Computed values

When WCrNi6 in Pmm2 (+1% uniaxial strain along [010]) is calculated with GGA-PBEsol, the longest distance from Cr to its first shell of neighbours is 2.507 Å and the mean transverse strain is -0.266 %.
When orthorhombic CrMoPt2Ni12 in Cmmm is calculated with GGA-PBEsol, the longest distance from Cr to its first shell of neighbours is 2.563 Å.
When alpha-MnMoO4-type CrVO4 in C2/m (at 4.5 GPa) is calculated with r²SCAN, the longest distance from Cr to its first shell of neighbours is 2.038 Å and the change in volume is -2.527 %.